Compound	Space group	System	Functional	Remark	Result
PdPtCuAl	Fmmm	-	WC	doubtful: it includes the strain energy of another functional's geometry	mixing energy relative to Pt2CuAl and Pd2CuAl in the Pmmm structure -13.44 meV atom⁻¹
sodium molybdenum selenide NaMo6Se8	R-3	neutral vacant Se site (next to 4 Mo), 30 atoms per supercell	LDA	-	N(E) within ~0.4 eV of EF 0.462 states/eV per atom
strontium rhodium copper oxide Sr2RhCuO6	-	(100) surface slab, about 10 Å thick, with nitrogen in place of the outermost oxygen	GGA-PBEsol	-	N(E) within ~0.2 eV of EF 0.387 states/eV per atom; spin polarisation near the Fermi level -15.97 %; largest single-site spin moment (m_max) 1.205 Bohr magnetons
ordered BeSe0.5Te0.5(110) surface	I-42d	9.5-Å-thick slab	HSE03	-	calculated bandgap energy 2.4 eV